MgCdPd3Si (R3m)
functional: MACE-MPA-0 (machine-learned potential)
VRH shear modulus G: 46.24 GPa
Hill-averaged Young's modulus: 122.5 GPa
elastic modulus C11: 179.8 GPa
elastic modulus C12: 77.33 GPa
elastic modulus C13: 78.80 GPa
elastic modulus C33: 222.0 GPa

Ti2V2NiZn (I-4m2)
functional: r2SCAN+rVV10
formation energy per atom: -0.08 eV atom⁻¹

STe₅Ti₂ (Pm, No. 6)
functional: HSE06+D3(BJ)
D(E) averaged from about 0.4 eV below to about 0.4 eV above E_F: 0.195 states/eV per atom
formation energy referenced to the P21/m phases of TiS₃ and TiTe₃: 22.65 meV/atom

InSbSeTe₂ (C2/m, No. 12), [010] axis strained by +3%, remaining dimensions unchanged
functional: rVV10
remark: without LO-TO splitting
maximum zone-center phonon frequency (no LO-TO splitting): 161 cm⁻¹

beta-AgMgSb
functional: DFT-HSE06
formation energy per atom: -0.28 eV atom⁻¹

AlErO₃ (R-3c, No. 167)
functional: DFT-PBEsol
magnetization M: 0.60 μB per atom

N₂NaP (Fd-3m, No. 227)
functional: DFT-PBEsol
volumetric mass density: 2.695 g cm⁻³
mean nearest-neighbour (NN) spacing: 1.967 angstrom
a-axis lattice constant: 7.393 angstrom
⟨d⟩ from the Na site to its 20 NNs: 3.119 angstrom

B₂HfIr₂ (I4/mmm, No. 139)
functional: BEEF-vdW
mean atomic volume: 12.5 A^3/atom

HfPtZr (P4/nmm, No. 129)
functional: PET-OMat-S (machine-learned potential)
formation energy per atom: -0.74 eV atom⁻¹

Pb6S2TeSe3 (Amm2)
functional: DFT-PBEsol
highest Γ-point phonon frequency of the simulation cell: 181.6 cm⁻¹

10H-CSi (P3m1, No. 156), -1% [0001] uniaxial strain
functional: DFT-r2SCAN
calculated lowest direct bandgap: 3.543 eV
measured: unstrained CSi (cubic, F-43m): smallest direct gap = 6.0 eV (300 K)

AgAlCu₂ (Ama2, No. 40)
functional: DFT-r2SCAN
EPC constant λ: 0.328
electron mean free path λ (300 K): 16.01 nm

tetragonal Ge₂Mo, [100] axis strained by -3.6%, remaining dimensions unchanged
functional: DFT-HSE06
remark: without LO-TO splitting
maximum zone-center phonon frequency (no LO-TO splitting): 286 cm⁻¹

CoO₂Sn (P6₃/mmc, No. 194), using the CrSnO₂ cell parameters
functional: DFT-HSE06
calculated bandgap energy: 0.00 eV

Cu (Fm-3m)
functional: DFT-PBEsol
ρ(300 K): 1.6 μΩ cm
measured: resistivity = 1.68 μΩ cm (fcc, 273 K)

LaGeN2F (Cmcm), -2.4% uniaxial strain along [100]
functional: DFT-r2SCAN
strain energy E_s: 3.511 meV/atom
uniaxial stress (tension positive): -2.968 GPa